First-principles data

Formula, Space group, Case, Theory, Remark, Result
B2 LiPd, -, -, PBEsol, -, average DOS within approximately ±0.4 eV of the Fermi level 0.331 states/eV per atom
tetragonal Ag2 Ni1 Sn1, "P4/nmm, tetragonal", "neutral antisite Ag on the Sn sublattice, 32-site supercell", PBE, -, average DOS within approximately ±0.4 eV of the Fermi level 0.463 states/eV per atom
orthorhombic Hf1 N3 Nb1 Zr1, "Imm2, orthorhombic", -, PW91, -, average DOS within approximately ±0.4 eV of the Fermi level 0.331 states/eV per atom
trigonal Ga1 Ge2 Sc1 Te5, "P3m1, trigonal", -, r2SCAN, -, average DOS within approximately ±0.4 eV of the Fermi level 0.352 states/eV per atom
orthorhombic ordered Zr₀.₂₅Ti₀.₇₅Si₂, "Amm2, orthorhombic", "neutral vacancy on the Ti sublattice (site 2 of 2), 36-site supercell", MS2, -, average DOS within approximately ±0.4 eV of the Fermi level 0.263 states/eV per atom
tetragonal Cu1 O4 Sn3, "P4mm, tetragonal", -, rev-vdW-DF2, doubtful, average DOS within approximately ±0.4 eV of the Fermi level 0.188 states/eV per atom
hexagonal Ca1 Cu1 P1, "P6₃/mmc, hexagonal", "Cd replacing Cu, dopant: Cd, 25%", PBE, -, average DOS within approximately ±0.4 eV of the Fermi level 0.248 states/eV per atom
tetragonal ordered Ba₀.₁Sr₀.₁Ca₀.₈, "P4/m, tetragonal", -, PBEsol, -, average DOS within approximately ±0.4 eV of the Fermi level 1.270 states/eV per atom
orthorhombic Si4 Ti2 V1 Zr1, "Pmmm, orthorhombic", -, PBEsol, -, average DOS within approximately ±0.4 eV of the Fermi level 0.612 states/eV per atom
γ-TiAl, -, -, LDA, -, average DOS within approximately ±0.4 eV of the Fermi level 0.887 states/eV per atom
Hf3Ge2, P4/mbm, "Mo substituting for Hf (6-fold site), 1 in 18", vdW-DF-C09, -, average DOS within approximately ±0.4 eV of the Fermi level 0.589 states/eV per atom
Heusler FeCo₂Ge, "Fm-3m, cubic", "Au replacing Co, sublattice concentration 1/16", PBE, -, average DOS within approximately ±0.4 eV of the Fermi level 0.798 states/eV per atom; spin polarisation in the vicinity of the Fermi level -49.94 %; total spin moment m_s of the cell 43.57 μB; maximum atom-resolved spin moment 2.882 μB
trigonal In1 Ni1 Th1, "P31m, trigonal", "Al replacing In, sublattice concentration 1/9", r2SCAN, -, average DOS within approximately ±0.4 eV of the Fermi level 0.562 states/eV per atom
BaReO3, Pm-3m, "Bi substituting for Re, 14.3% Bi", PBE, -, average DOS within approximately ±0.4 eV of the Fermi level 0.479 states/eV per atom
orthorhombic Al4 Ta1 Ti1, "Amm2, orthorhombic", -, LDA, -, average DOS within approximately ±0.4 eV of the Fermi level 0.423 states/eV per atom
MoAl5, R-3c, "Ga substituting for Al (next to 9 Al and 3 Mo), 10% Ga", r2SCAN, -, average DOS within approximately ±0.4 eV of the Fermi level 0.235 states/eV per atom
cubic Ag3 Au1 Mg4, "Im-3m, cubic", -, r2SCAN, -, average DOS within approximately ±0.4 eV of the Fermi level 0.276 states/eV per atom; enthalpy of mixing ΔH_mix from the Pm-3m end members MgAu and MgAg -4.263 meV atom⁻¹
monoclinic Mo3 Re1 S8, "Cm, monoclinic", -, LDA, doubtful, average DOS within approximately ±0.4 eV of the Fermi level 0.339 states/eV per atom
Mo2 Se8 Ta1 W1, -, freestanding sheet, rVV10, doubtful, average DOS within approximately ±0.4 eV of the Fermi level 0.375 states/eV per atom
orthorhombic Ga1 Mg6 Sb1, "Pmm2, orthorhombic", "neutral antisite Mg on the Sb sublattice, 32-site supercell", optB88-vdW, -, average DOS within approximately ±0.4 eV of the Fermi level 0.445 states/eV per atom
trigonal C1 Si2, "P3m1, trigonal", -, PBEsol, -, average DOS within approximately ±0.4 eV of the Fermi level 0.225 states/eV per atom
orthorhombic Mo3 Re1 Te8, "Pmm2, orthorhombic", "neutral antisite Mo on the Te sublattice (site 4 of 4), 24-site supercell", optB88-vdW, -, average DOS within approximately ±0.4 eV of the Fermi level 0.452 states/eV per atom
trigonal Al3 N2 P1, "P3m1, trigonal", -, PBE, -, average DOS within approximately ±0.4 eV of the Fermi level 0.110 states/eV per atom
cubic Al9 Co7, "Pm-3m, cubic", "neutral antisite Al on the Co sublattice (site 2 of 3), 32-site supercell", optB86b-vdW, -, average DOS within approximately ±0.4 eV of the Fermi level 0.507 states/eV per atom; spin polarisation in the vicinity of the Fermi level 6.51 %; total spin moment m_s of the cell 3.099 μB; maximum atom-resolved spin moment 0.391 μB
tetragonal O6 Ru1 Sn1 Sr2, "I4/m, tetragonal", -, PBE, -, average DOS within approximately ±0.4 eV of the Fermi level 0.349 states/eV per atom; spin polarisation in the vicinity of the Fermi level -85.72 %; maximum atom-resolved spin moment 1.347 μB
trigonal Pt1 S2 Se2 Zr1, "P3m1, trigonal", "neutral antisite Se on the S sublattice (next to 3 Zr), 24-site supercell", r2SCAN+D3(BJ), -, average DOS within approximately ±0.4 eV of the Fermi level 0.081 states/eV per atom
hexagonal Mo1 Nb1 S8 W2, "P-6m2, hexagonal", "neutral vacancy on the S sublattice (site 2 of 4), 36-site supercell", PBE+D3(BJ), -, average DOS within approximately ±0.4 eV of the Fermi level 0.213 states/eV per atom
tetragonal ZrAl₃, -, "Ta replacing Zr, dopant: Ta, 25%", SCAN, -, average DOS within approximately ±0.4 eV of the Fermi level 0.262 states/eV per atom
cubic Cu2 Na1, "Fd-3m, cubic", "neutral vacancy on the Na sublattice, 48-site supercell", r2SCAN, -, average DOS within approximately ±0.4 eV of the Fermi level 0.262 states/eV per atom
rhombohedral ordered Sn₀.₂₅Si₀.₂₅Ge₀.₅, "R3m, rhombohedral", "neutral native Ge interstitial, 28-site supercell", PW91, -, average DOS within approximately ±0.4 eV of the Fermi level 0.150 states/eV per atom
orthorhombic Co2 Si2 Ti1 V1, "Pmn2₁, orthorhombic", "neutral antisite Si on the Co sublattice (site 2 of 2), 24-site supercell", PBE, -, average DOS within approximately ±0.4 eV of the Fermi level 0.739 states/eV per atom
monoclinic Fe3 Mn2 Ni4 Pt3, "Pm, monoclinic", -, r2SCAN, -, average DOS within approximately ±0.4 eV of the Fermi level 0.718 states/eV per atom; spin polarisation in the vicinity of the Fermi level -45.38 %; maximum atom-resolved spin moment 3.703 μB